Computed values

Calculations on Ti₃Ni₄P₄ (space group No. 71) with DFT-r2SCAN yield a permittivity at 633 nm (ε1) of 6.6 and a permittivity at 633 nm (ε2) of 21.
Calculations on Fr₂NbF₆ (space group No. 12) with DFT-r2SCAN yield an electrons per atom (filled shells, Nb 4d) of 2.5, a band centre from the valence band top (filled shells, Nb 4d) of -5.69 eV, an electrons per atom (filled shells, F 2p) of 5.6 and a band centre from the valence band top (filled shells, F 2p) of -6.40 eV.
Calculations on Fe₂IrPt (space group No. 139) with DFT-r2SCAN yield a colour CIELAB (L*) of 86, a colour CIELAB (a*) of -1, a colour CIELAB (b*) of 0.00 and a colour CIELAB (C*) of 1.
Calculations on KLi₃Fe(C₂O₄)₃ (space group No. 15) with r2SCAN+U yield a shear modulus of 8.7 GPa, a Young's modulus of 24.3 GPa, a Poisson ratio of 0.39, a density of 2.24 g/cm³, a hydrostatic bulk modulus of 38.0 GPa and a universal anisotropy index of 0.23.